Calculated properties

[SevenNet-l3i5+D3(BJ) (machine-learned potential)] ZrS2 (R-3m), sheet, 1 layer: energy of formation = -1.53 eV per atom
[GGA-PBEsol] Cu4 Pd1 (C2/m, monoclinic) (remark: doubtful: it relaxed to a cell whose proportions differ from the given one's by over 8%): energy of formation = -0.06 eV per atom